Computed values

We ran MACE-MPA-0 (machine-learned potential) on AgCo7Ta4 (R-3m) and found that its volume is 13.4 Å³/atom.
We ran mTASK on C6H2B2Cl2O4 (P-1) (at 2 GPa) (remark: doubtful) and found that its hole mass (harmonic mean over directions) is 1.786 m_e.
We ran DFT-LDA on Mn2CaP2 (I4/mmm) (spins ferromagnetic) and found that its theoretical band gap is 0.00 eV.
When ZrSc4N5 (I4/m) (+1% biaxial strain in the (100) plane) is calculated with HSE, the density of states within about 0.2 eV of the Fermi level is 0.125 states/eV per atom, the energy relative to the unstrained cell is 3.570 meV/atom and the mean in-plane stress, positive in tension is 4.912 GPa.